First-principles data

1. WMoSTe3 (P3m1), (0001) plane strained biaxially by -2.4%: r2SCAN (remark: doubtful) directionally averaged hole effective mass (harmonic mean) 0.683 m_0
2. HgCdS2 (P4/mmm): PET-MAD-S 1.6 (machine-learned potential) (remark: without LO-TO splitting) highest-frequency Γ mode without LO–TO splitting 268 cm⁻¹